Simulation summary

Within DFT (PBEsol), orthorhombic CsClF₂ (#58) (remark: doubtful) is found to have a me* of 3.33 m_e. Within TASK, GaAl2As2Sb (P3m1) is found to have a me* of 0.10 m_e. Within rMGGAC, trigonal BaHfP₂O₈ (#164) is found to have a me* of 0.80 m_e. triclinic Zn₂GeSiSbP₃ (#1) was studied in DFT (PBEsol) (remark: doubtful), where its me* equals 0.35 m_e.